Calculated properties

[r2SCAN+rVV10] trisilylamine adsorbed on clean Cu(100), molecular adsorption, coverage 0.99 nm⁻² (remark: at best metastable, as a reacted form is lower in r2SCAN+rVV10): shortest bond length between an Si atom of the adsorbate and an Cu atom of the surface = 2.35 Å, shortest bond length between an H atom of the adsorbate and an Cu atom of the surface = 1.60 Å, largest Si-H bond length change upon adsorption = 0.212 Å